DFT results

Boltzmann equation in r²SCAN+U gives triclinic RbCu5V3O13 (P-1) (temperature: 300) a mean width of the phonons, as a share of their frequency, in r2SCAN+U at 300 K of 4.1 % and a share of the lattice thermal conductivity that is tunnelling between modes at 300 K by the Boltzmann equation in r2SCAN+U of 32.68 %.
Boltzmann equation in r²SCAN+U predicts that orthorhombic LiLa4NiO8 (Cmmm) has a mean width of the phonons, as a share of their frequency, in r2SCAN+U at 300 K of 10.9 %.
Boltzmann equation in r²SCAN+U predicts that cubic GdCu6O8Cl (Fm-3m) has a mean width of the phonons, as a share of their frequency, in r2SCAN+U at 300 K of 2.6 %.
Boltzmann equation in r²SCAN+U predicts that triclinic Cu5O2(AsO4)2 (P-1) (temperature: 300) has a mean width of the phonons, as a share of their frequency, in r2SCAN+U at 300 K of 4.0 % and a share of the lattice thermal conductivity that is tunnelling between modes at 300 K by the Boltzmann equation in r2SCAN+U of 18.06 %.
Boltzmann equation in r²SCAN+U predicts that O'3-sodium nickel oxide (C2/m) (temperature: 300) has a mean width of the phonons, as a share of their frequency, in r2SCAN+U at 300 K of 1.6 % and a share of the lattice thermal conductivity that is tunnelling between modes in r2SCAN+U at 300 K of 1.25 %.
Boltzmann equation in r²SCAN+U predicts that triclinic MgV4O10 (P-1) (temperature: 300) has a mean width of the phonons, as a share of their frequency, in r2SCAN+U at 300 K of 15.4 %.
Boltzmann equation in r²SCAN+U predicts that tetragonal GaMoO4 (I41md) has a mean width of the phonons, as a share of their frequency, in r2SCAN+U at 300 K of 1.7 %.
Boltzmann equation in r²SCAN+U predicts that triclinic K4Fe(P3O9)2·4H2O (P-1) has a mean width of the phonons, as a share of their frequency, in r2SCAN+U at 300 K of 36.4 %.
Boltzmann equation in r²SCAN+U predicts that cubic HgFe2O4 (mercury ferrite) (Fd-3m) has a mean width of the phonons, as a share of their frequency, in r2SCAN+U at 300 K of 3.5 %.
Boltzmann equation in r²SCAN+U gives triclinic Ti2V2O7 (P-1) (temperature: 300) a mean width of the phonons, as a share of their frequency, in r2SCAN+U at 300 K of 1.6 % and a share of the lattice thermal conductivity that is tunnelling between modes at 300 K by the Boltzmann equation in r2SCAN+U of 7.00 %.
Boltzmann equation in r²SCAN+U gives wolframite nickel tungstate a mean width of the phonons, as a share of their frequency, in r2SCAN+U at 300 K of 1.6 %.
Boltzmann equation in r²SCAN+U gives CoO2 (C2/m) a mean width of the phonons, as a share of their frequency, in r2SCAN+U at 300 K of 0.4 %.
Boltzmann equation in r²SCAN+U gives cubic Mg3NiO4 (Pm-3m) a mean width of the phonons, as a share of their frequency, in r2SCAN+U at 300 K of 0.9 %.